Computed values

Formula  Symmetry  Functional  Calculated E_g [eV]
TiCoIr  Imma  DFT (LDA)  0.00